{"compound": "pair of neutral Li and Mg atoms in vacuum", "system": "zero of energy at infinitely separated atoms, lowest electronic state obtained", "method": "scalar-relativistic PBE0", "remark": "not checked against measurements", "interaction energy (0.6 Å apart) [eV]": 85.60, "interaction energy (0.7 Å apart) [eV]": 52.60, "interaction energy (0.8 Å apart) [eV]": 33.58, "interaction energy (0.9 Å apart) [eV]": 22.45, "interaction energy (1 Å apart) [eV]": 15.77, "interaction energy (1.1 Å apart) [eV]": 11.60}
{"compound": "Cl substituting for Ni at the Σ5 (210)[001] symmetric tilt grain boundary in fluorite NiSi2", "system": "substituting for Ni 0.6 Å from the boundary plane, one solute atom per 1.30 nm²", "method": "r2SCAN", "remark": "not checked against measurements; the solute relaxes over 1 Å off that site", "segregation energy from a substitutional site in bulk NiSi2 (negative if bound) [eV]": -2.46}